IrCuO<sub>4</sub> (I4<sub>1</sub>md, tetragonal), V<sub>O</sub><sup>×</sup> defect (next to 1 Cu and 2 Ir), 24-atom cell, from the pure elements by PBEsol → defect formation energy 3.0 eV
AuAg14Zn (Amm2), neutral Zn-on-Ag antisite (site 1 of 7), 32-atom cell, from the pure elements by LDA (remark: doubtful: it includes the strain energy of another functional's geometry) → defect formation energy 0.0 eV